First-principles data

[DFT (r2SCAN)] HfTaNb2N4 (P-6m2), P-6m2 order with 40% unlike pairs: density of states within about 0.4 eV of the Fermi energy = 0.227 states/eV per atom
[PBE+D3(BJ)] Ag2MnSiO4 (P-3m1): mean atomic volume = 12.8 Å3/atom
[MACE-MPA-0 (machine-learned potential)] As4 I1 K1 O6 (No. 191) (remark: without LO-TO splitting): maximum zone-center phonon frequency (no LO-TO splitting) = 732 cm⁻¹
[PBE+D3(BJ)] Mo1 Se2 Te2 Ti1 (No. 6), under an applied pressure of 0.5 GPa: distance from Te to its farthest first-shell neighbor = 2.771 angstrom, relative volume change = -1.159 %
[PBE+D3(BJ)] SnTe2 (Fd-3m), +1.5% biaxial strain in the (001) plane: computed band-gap energy = 0.00 eV
[DFT-PBEsol] Sc3InN4 (C2/m): cell length a = 10.55 angstrom, length of lattice vector b = 3.203 angstrom, length of lattice vector c = 5.525 angstrom, density ρ = 5.517 g cm⁻³, mean nearest-neighbour distance = 2.217 angstrom, conventional unit cell angle β = 99.75 deg
[DFT-PBE] ordered Mg0.8Zn0.2O (No. 166), -1.5% (10-10) biaxial strain: strain along the (10-10) plane normal = 0.826 %
[WC] rutile RuO2, under an applied pressure of 6 GPa: lowest Γ-point phonon frequency excluding acoustic modes (imaginary reported as negative) = 155.0 cm⁻¹